Calculated properties

monoclinic zirconium dioxide (P2₁/c, #14), defect pair of a F interstitial and Cl on the O site, charge +2, on the O site with 3 Zr at 2.05 to 2.16 Å, atom: Zr with 6 O at 2.04 to 2.38 Å, 1 F at 2.38 Å and 1 Cl at 2.47 Å, 2.4 Å from the defect by HSE06 ΔSCF on r2SCAN geometries (remark: such values missed their lab check, which had only other elements) => binding-energy shift of the Zr 3d photoemission peak from its position in the defect-free material 0.73 eV